Q: What does rev-vdW-DF2+U give for WV₃O₈ (tungsten vanadium oxide) in Cmmm, No. 65?
A: The net magnetization is 0.4 μ_B/atom.